Computed values

- Al$_{6}$NiRh$_{3}$RuIr (space group Fmmm, orthorhombic): DFT (PBE) computed band gap 0.00 eV
- orthorhombic PtSi (space group Pnma): DFT (PBE) density of states within about 0.4 eV of the Fermi level 0.243 states/eV per atom
- CaZnMn4Se8 (space group F-43m): MACE-MPA-0 (machine-learned potential) (remark: not the ground state) energy of formation -0.62 eV/atom
- MgZn2O3 (space group Cm), La substituting for Mg (site 2 of 2), 1 in 6: DFT (LDA) lattice constant a 11.79 Å, lattice constant b 3.277 Å, lattice constant c 7.666 Å, mean distance from the doped site to its 4 nearest neighbours 2.246 Å, change in volume per atom 4.205 %